Simulation summary

With HSE06//r2SCAN+rVV10, we obtain for the removal of one surface atom as NiCl2(g) on initially bare NiO(100), after replacing 2.9 O per nm² by 2 Cl each (1.38 nm² cell) (remark: not checked against measurements; a rebuilt layer, which a real surface needn't reach; an upper bound) a lowest removal energy found among the sites, with any ligands supplied by the surface of 1.55 eV.
With r2SCAN+rVV10, we obtain for the removal of one surface atom as HfBr4(g) on rearranged form of bare monoclinic HfO2(001), after replacing 2.8 O per nm² by 2 Br each (1.05 nm² cell) (remark: not checked against measurements; a rebuilt layer, which a real surface needn't reach; an upper bound) a lowest removal energy found among the sites, with any ligands supplied by the surface of 4.68 eV.
Calculations on the removal of one surface atom as SiO(g) on 4H-SiC(0001), with one H on each top Si atom, after adsorbing 24.4 O per nm² (0.98 nm² cell) with HSE06//r2SCAN+rVV10 (remark: not checked against measurements; a rebuilt layer, which a real surface needn't reach; an upper bound; on the hexagonally stacked one of this polytype's two terraces) yield a lowest removal energy found among the sites, with any ligands supplied by the surface of 8.54 eV.
Calculations on the removal of one surface atom as ZnCl2(g) on initially bare amorphous InGaZnO4, after replacing 6.0 O per nm² by 2 Cl each (1.16 nm² cell) with RPBE//r2SCAN+rVV10 (remark: not checked against measurements; a rebuilt layer, which a real surface needn't reach; an upper bound; one patch of a glass that a learned potential made) yield a lowest removal energy found among the sites, with any ligands supplied by the surface of 0.41 eV.
With r2SCAN+rVV10, we obtain for the removal of one surface atom as Al(g) on initially bare Al(111), after adsorbing 1.2 S per nm² (0.83 nm² cell) (remark: not checked against measurements; an upper bound) a lowest removal energy found among the sites, with any ligands supplied by the surface of 4.48 eV.
With rev-vdW-DF2//r2SCAN+rVV10, we obtain for the removal of one surface atom as SiF4(g) on rearranged form of amorphous Si3N4 with F and NH, after replacing 5.2 N per nm² by 3 F each (1.16 nm² cell) (remark: not checked against measurements; a rebuilt layer, which a real surface needn't reach; an upper bound; one patch of a glass that a learned potential made) a lowest removal energy found among the sites, with any ligands supplied by the surface of 0.20 eV.
With RPBE//r2SCAN+rVV10, we obtain for the removal of one surface atom as ZnBr2(g) on hydroxylated wurtzite ZnO(0001) with 5.6 bridging OH per nm², after replacing 5.5 OH per nm² by Br (1.08 nm² cell) (remark: not checked against measurements; an upper bound; the polar slab has an unscreened field) a lowest removal energy found among the sites, with any ligands supplied by the surface of 1.90 eV.
Calculations on the removal of one surface atom as SiCl2(g) on partially Cl-substituted Si(111):H (one H per top Si atom, 5.2 H nm⁻² exchanged for Cl) (1.15 nm² cell) with rev-vdW-DF2//r2SCAN+rVV10 (remark: not checked against measurements; an upper bound) yield a lowest removal energy found among the sites, with any ligands supplied by the surface of 5.27 eV.